DFT results

formula  space group  system  lab value  functional  E$_{form}$ [eV/atom]
LaIrH$_6$  R$\bar{3}$m  -  -  PBE  -0.41
NaCaFeF$_6$  P312  -  -  r2SCAN+U  -3.23
Li3TlO2  P21/m  -  -  r2SCANh  -1.64
CsCuZnP$_4$  I$\bar{4}$m2  nonmagnetic calculation  -  r2SCAN  -0.32
Au2Al  Pnma  -  Au2Al (phase not stated): formation enthalpy -25 kcal/mol (298 K)  r2SCAN  -0.25
Fe2As  Pbcm  -  -  r2SCAN  0.11
MgAl$_2$CS$_2$  P$\bar{3}$m1  -  -  PBE  -0.55
La2GaGe2  Immm  -  -  r2SCAN  -0.78
Te$_2$Cl  C2/m  -  -  r2SCAN+rVV10  -0.31
Tl$_2$BaTa$_2$O$_7$  I4/mmm  -  -  r2SCAN+rVV10  -2.69
Ba2SnBr6  Pnma  -  -  HSEsol  -1.89
Tb$_3$Nb$_2$B$_{10}$  P6/mmm  nonmagnetic calculation  -  PBE  -0.70
K$_2$Mn$_2$FeS$_4$  Ccce  -  -  PBE  -0.86
LiMn$_2$Cr$_3$O$_8$  R3m  -  -  PBE+U  -2.25
ReZn  R-3m  -  -  r2SCAN  0.24
Th3ON3Br  Cmcm  -  -  r2SCAN+rVV10  -2.46
CeSi$_2$  I4$_1$/amd  -  formation enthalpy -50 kcal/mol (298 K)  PBE  -0.65
HgAu$_2$TeS  P3$_1$  -  -  r2SCAN+rVV10  -0.06
V5P3N  P63/mcm  -  -  r2SCAN  -0.93
Na$_2$H$_2$S$_3$O$_{10}$F$_2$  P2/c  -  -  r2SCAN+rVV10  -1.66
Hf$_2$TaWTe$_2$  P4mm  -  -  PBE  -0.38
Ti$_3$Ta$_2$N$_6$  C2/m  -  -  r2SCAN  -1.63
RbAuTe  Pmma  -  -  r2SCAN  -0.79
YbCl$_2$  Pbca  -  formation enthalpy -800 kJ/mol (298 K)  r2SCAN  -2.62
Mg$_6$Cu$_{16}$Si$_7$  Fm$\bar{3}$m  -  -  r2SCAN+rVV10  -0.19
TiVMo  Pnma  -  -  r2SCAN  -0.04
Cs$_2$HgSbI$_6$  Fm$\bar{3}$m  -  -  r2SCAN  -0.93
Cs2 K1 Mn1 O4  Cmc21  -  -  r2SCAN+U  -1.77
LiCuO2  C2/m  no spin  -  r2SCAN  -1.25
Co3Ga2Ge  Cmmm  -  -  r2SCAN  -0.11
NaBaCo2O4  I-4  -  -  r2SCAN+U  -1.76
Cs3AuO  Pm-3m  -  -  r2SCAN  -0.77